Crystal	System	Functional	Remark	ω_harm [cm-1]	Harmonic frequency ω of the deuterated analog (D for H) [cm-1]
α-cristobalite SiO2(101) with 4.9 single silanols per nm²	band of the bend of OH bonded to Hf and Si (the lower in wavenumber of 2 such; one mode per cell) at the reacting site after the step Ta-O-H* + HfCl4 → Ta-O-HfCl3* + HCl (earlier: TaCl5 binds at O-H and loses Cl as HCl, then H2O replaces the grafted group's Cl with OH, releasing HCl (four times)), 1.6 nm² cell	r²SCAN+rVV10	such values missed their lab check in r2SCAN+rVV10; the product may have lower forms; less sure, as it couples to atoms that were held	552	429